Computed values

[optB88-vdW//rev-vdW-DF2] WOCl4 + Al → WOCl3 + AlCl reaction with all species adsorbed on W(110) (remark: this method puts whole depositions too far uphill): energy of reaction with all species adsorbed separately = -1.14 eV
[PBEsol at r2SCAN's lattice] 4H-silicon carbide [P63mc], H(i)-As(Si) complex, 4H host, defect with charge 0 and Cs point-group symmetry: mean H–Si distance (defect H to 3 Si neighbours) = 1.812 Å
[transition-state theory on optB88-vdW//r2SCAN+rVV10] Ru (0001), bare, reaction [C4H9S]* + AlMe2(OiPr) → Me* + [C4H9S]AlMe(OiPr) (AlMe2(OiPr) = isopropoxodimethylaluminium) at a full inhibitor layer of butanethiol (bound by BuSH → C4H9S* + ½ H2; 5.7 per nm²), in-plane cell area 1.57 nm², pressure of the gas 10 Pa (remark: not checked against measurements; from a constrained structure, not a true saddle; with estimated vibrations): log10 of the net rate per site in s⁻¹ at 150 °C, ignoring competing reactions = -24.2, log10 of the net rate per site in s⁻¹ at 250 °C, ignoring competing reactions = -20.1, log10 of the net rate per site in s⁻¹ at 350 °C, ignoring competing reactions = -17.2
[rev-vdW-DF2//r2SCAN+rVV10] otherwise hydrogen-covered silicon (001)-(2×1) surface with SB steps in the nonrebonded configuration, reaction H2O(g) → OH* + H* (dissociative adsorption) at two neighbouring atoms of a step's edge (bare Si and bare Si), periodic surface cell, 4.73 nm² (remark: r2SCAN+rVV10 missed its lab check on barriers; a lower path may exist; a spin crossing wasn't calculated): activation energy with respect to the adsorbed reactant = 0.06 eV, ETS relative to separated reactants = -0.93 eV, reverse barrier height Eb,rev = 1.92 eV